Computed values

| Crystal | Space group | Case | Functional | Remark | Result |
|---|---|---|---|---|---|
| C3H3ClN2O3 | P21/m | - | optB88-vdW | - | calculated band gap E_g 3.2 eV |
| BaLi4Bi2 | R-3m | - | SCAN+rVV10 | - | m_e* 0.36 m₀ |
| Al4Co2TaTi | Pmm2 | under biaxial strain of -0.75% in the (010) plane | DFT-r2SCAN | - | first-shell Al bond distance (max.) 3.011 Å; strain perpendicular to the (010) plane 0.511 % |
| In2Tl2Al3P7 | R3m | - | DFT-PBEsol | - | ΔE_f -0.2 eV/atom |
| beta1-AlCu3 | - | +1% [111] uniaxial strain, lateral dimensions fixed | DFT (LDA) | - | electronic density of states near the Fermi level (within about 0.2 eV) 0.259 states/eV per atom; average Fermi velocity 11.96 10⁵ m/s; strain energy per atom 1.035 meV atom⁻¹; uniaxial stress σ (positive in tension) 3.182 GPa |
| Zr4PtCu | I422 | - | OFR2 | - | electronic density of states near the Fermi level (within about 0.2 eV) 1.062 states/eV per atom |
| Al2Ag2Co | R3m | ferromagnetic (0001) sheets with alternating magnetization | DFT-r2SCAN | doubtful: it includes the strain energy of another functional's geometry | energy relative to the ferromagnetically initialized state -1.68 meV per Co atom |
| W13Ta3 | Amm2 | uniaxial strain ε = +2% along [010] | DFT-r2SCAN | - | volume 16 Å^3/atom |
| Mg4SSe3 | Pmm2 | - | DFT-HSE06 | - | calculated direct gap E_g,dir 3.655 eV; G_Hill 18.32 GPa; aggregate Young's modulus Y (VRH) 49.11 GPa; Poisson's ratio ν_H in the Hill approximation 0.340; longitudinal wave velocity of the polycrystalline aggregate 5.030 km/s; transverse sound velocity v_t of the polycrystalline aggregate 2.474 km/s |
| ScGa2AlN4 | I-4 | - | SevenNet-l3i5 (machine-learned potential) | - | G_Hill 72.39 GPa; aggregate Young's modulus Y (VRH) 188.8 GPa; single-crystal elastic constant C11 219.5 GPa; single-crystal elastic constant C12 129.9 GPa; single-crystal elastic constant C13 133.6 GPa; single-crystal elastic constant C33 213.9 GPa |
| Cu7Sb | Fm-3m | - | DFT-PBEsol | - | volume 13 Å^3/atom |
| C5Br8F4N2O | C2/c | - | r2SCAN+rVV10 | - | mass density 3.480 g/cc; average nearest-neighbour interatomic distance 1.644 Å; lattice constant a 12.94 Å; unit cell dimension b 14.14 Å; length of lattice vector c 8.578 Å; angle between the a and c axes of the conventional cell 94.77 ° |
| ZnMnIn2F6 | Fm-3m | -3% [110] uniaxial strain, lateral dimensions fixed | DFT-r2SCAN | - | maximum atom-resolved spin moment 4.401 μB; orbital part of the moment on the most strongly magnetic element 0.002 μB; strain energy per atom 4.854 meV atom⁻¹; uniaxial stress σ (positive in tension) -3.712 GPa |
| Ca3GeO5 | P-43m | under biaxial strain of -0.5% in the (001) plane | DFT-PBEsol | - | strain energy per atom 0.230 meV atom⁻¹; avg. in-plane stress (+ = tension) -0.443 GPa |
| Al2Zn2Ti2Hf | C2/m | under biaxial strain of +2.25% in the (001) plane | DFT-r2SCAN | - | strain energy per atom 11.03 meV atom⁻¹; avg. in-plane stress (+ = tension) 4.787 GPa |
| Hf2PbSrO6 | Imm2 | - | AM05 | doubtful: it includes the strain energy of another functional's geometry | ΔE_f -3.0 eV/atom |